Computed values

Electron carriers in Sr₂VN₃ [#15] was studied in HSE06 + spin-orbit coupling, where its thermoelectric power at 600 K and a carrier density of 1e+18 cm⁻³ equals -605 μV K⁻¹, its thermoelectric power at 600 K and a carrier density of 1e+19 cm⁻³ equals -408 μV K⁻¹, its thermoelectric power at 600 K and a carrier density of 1e+20 cm⁻³ equals -219 μV K⁻¹ and its thermoelectric power at 600 K and a carrier density of 1e+21 cm⁻³ equals -74 μV K⁻¹.